{"compound": "[Cu(C3H4N2)(OH)](aq)", "system": "linear, singlet, ligand bound by 1 ring N, protonated at ring N; ligand, in any protonation state: imidazole", "method": "ωB97M-V/SMD//B3LYP-D4 with no outer waters", "Cu–N(ring) Wiberg bond index": 0.28, "WBO(Cu–OH)": 0.30}
{"compound": "[Cu(CHN4)(H2O)4]⁺(aq)", "system": "square pyramidal, doublet, ligand bound by 1 ring N; ligand, in any protonation state: tetrazolate", "method": "ωB97M-V/SMD//B3LYP-D4 with no outer waters", "Cu–N(ring) Wiberg bond index": 0.28, "Cu–Ow Wiberg bond index (min)": 0.07, "largest Wiberg index between copper and any aqua ligand": 0.17}